When a neutral Ti-on-Hf antisite defect in Hf₂TiC₃ (space group P3̄m1, no. 164) (24-atom simulation cell, with respect to the elemental phases) is calculated with DFT-PBE, the ΔEf is 0.41 eV.
When Ti2Sn3S10 (space group C2/m) is calculated with vdW-DF-cx, the calculated minimum direct band gap is 0.659 eV.